Computed values

Ga3Bi2SbSe6Te3 [P31m] by r²SCAN+D3(BJ) -> computed energy band gap 0.0 eV
YMnC2 [P63/mmc], (11-20) surface, 5.0 Å film by DFT-HSE06 -> computed energy band gap 0.0 eV
La3NTeSe [P2_1/m] by HSE03 -> computed energy band gap 0.0 eV
BeTlBr3 [C2/m] by DFT-HSE06 -> computed energy band gap 4.6 eV
cobalt(II) oxide (CoO) [P6_3mc], (11-20) facet, film thickness 8.6 Å by DFT-HSE06 (remark: not the ground state) -> computed energy band gap 1.8 eV
Mg2ScPd [F-43m] by DFT-HSE06 -> computed energy band gap 0.0 eV
MgSnO2 [Ama2], (010) facet, film thickness 9.3 Å by DFT-PBEsol -> computed energy band gap 1.7 eV
AgZnInS3 [P1] by HSEsol -> computed energy band gap 1.4 eV